Calculated properties

AsS$_{3}$Sc$_{4}$ (100) (I4/mmm), 13.1 Å thick
functional: BEEF-vdW
remark: doubtful: it includes the strain energy of another functional's geometry
surface energy: 0.58 J/m²

GeO2 (C2/m), (001) surface, 15.1 Å film
functional: DFT (PBEsol)
E$_{vac}$ − E$_{CBM}$: 5.87 eV

La8SiSb5 (I-4), neutral La vacancy (9-fold site), 28-atom cell
functional: r2SCAN+SOC
DOS within ~0.4 eV of E$_{F}$: 0.789 states/eV per atom

AuNiZn$_{3}$ (010) (P2$_{1}$/m), 3.7 Å thick
functional: DFT (PBEsol)
surface energy: 1.29 J/m²